{"compound": "W3MoTe6Se2", "space_group": "P-6m2", "method": "hybrid DFT (HSE06)", "theoretical band gap [eV]": 0.33}
{"compound": "Rb4CaNp3O12", "space_group": "Im-3m", "method": "r2SCAN+U", "abs(m_spin) on Np (SOC) [Bohr magnetons]": 0.92}
{"compound": "ZrRu5Ga4", "space_group": "P4/mmm", "method": "DFT (r2SCAN)", "n(Ga 4p) per atom summed over filled states": 2.0, "barycentre of the filled part of the Ga 4p band referenced to the Fermi energy [eV]": -3.82}
{"compound": "BP4S3Br3", "space_group": "P21/m", "method": "r2SCAN with spin–orbit coupling", "spin-splitting energy ΔE (VB) [meV]": 0.00, "coefficient α of the SOC-induced valence-band spin splitting [eV Å]": 0.00, "energy separation of the spin-split conduction bands [meV]": 0.00, "spin-splitting coefficient α for conduction electrons [eV Å]": 0.00}
{"compound": "C12H11NO3S2", "space_group": "P-1", "method": "r2SCAN+rVV10", "electron effective mass [m_e]": 1.70}
{"compound": "Zr4Zn2N", "space_group": "Fd-3m", "method": "DFT (r2SCAN)", "Bader volume averaged over Zr sites [Å³]": 16.6, "Bader volume averaged over Zn sites [Å³]": 20.6, "Bader volume averaged over N sites [Å³]": 12.7}
{"compound": "Y8C3OS3", "space_group": "R-3m", "method": "DFT (r2SCAN)", "Bader volume averaged over Y sites [Å³]": 15.8, "Bader volume averaged over C sites [Å³]": 20.7, "Bader volume averaged over O sites [Å³]": 15.9, "Bader volume averaged over S sites [Å³]": 26.7}
{"compound": "Y2CoSb", "space_group": "P21/m", "method": "DFT (r2SCAN)", "shortest Co–Sb bond length [Å]": 2.71, "shortest Y–Co bond length [Å]": 2.88}
{"compound": "K2P2S6", "space_group": "Immm", "method": "hybrid DFT (HSE06)", "theoretical direct gap Eg^dir [eV]": 2.65, "theoretical band gap in the presence of spin-orbit coupling [eV]": 2.63}
{"compound": "Ag4Br2Cl2F", "space_group": "C2/m", "method": "r2SCAN+rVV10", "zz component of the Br electric-field-gradient tensor in its principal axis system [×10²¹ V/m²]": -11.2, "ηQ(Br)": 0.38, "Br quadrupolar coupling magnitude [MHz]": 83.7, "highest nuclear quadrupole resonance frequency of bromine [MHz]": 42.9, "zz component of the Cl electric-field-gradient tensor in its principal axis system [×10²¹ V/m²]": 4.87, "ηQ(Cl)": 0.96}
{"compound": "Cu6Hg3Sb4S12", "space_group": "R3", "method": "DFT (r2SCAN)", "bulk modulus K [GPa]": 58}
{"compound": "Ca2LuWO6", "space_group": "C2/m", "method": "r2SCAN+U shifted to the HSE06 gap", "long-wavelength index of refraction": 2.14, "high-frequency dielectric constant": 4.56, "refractive index at a wavelength of 589 nm": 2.22, "long-wavelength birefringence": 0.045, "birefringence value (Δn) at λ = 589 nm": 0.057, "E_onset (direct absorption, α = 1/μm) [eV]": 2.87}